First-principles data

crystal & system & functional & remark & result \\
\hline
hydroxylated α-cristobalite SiO$_{2}$(101) (single silanols, 4.9 OH/nm²) & reaction O-H* + Si2H6 → O-SiH2(SiH3)* + H2 (first ligand exchange), 1.63 nm² surface cell & HSE06-D3(BJ)//r2SCAN+rVV10 with a CCSD(T) cluster correction & r2SCAN+rVV10 missed its lab check on barriers & E(TS) − E(adsorbed reactants) 1.85 eV; transition state energy E$_{TS}$ referenced to the non-interacting reactants 1.44 eV; reverse energy barrier from the product state before desorption 2.55 eV; overall energy barrier including desorption (largest rise from any state to a subsequent one) 1.85 eV \\
Si(111) with a full layer of H, one on each top Si atom & etch step (*Si)3SiH + H2O(g) + H2O(g) → (*Si)3Si(OH) + H2(g) + H2O(g) (H2O replacing H, with a second H2O as the proton's relay), surface unit cell of 1.15 nm² & ωB97M-V//r2SCAN+rVV10 with a CCSD(T) cluster correction & r2SCAN+rVV10 missed its lab check on barriers & forward activation barrier starting from the adsorbed reactant 1.57 eV; apparent activation barrier relative to the separated reactants 1.12 eV; transition-state energy relative to the adsorbed products 1.97 eV; overall barrier including desorption (largest rise from any state to a later one) 1.57 eV \\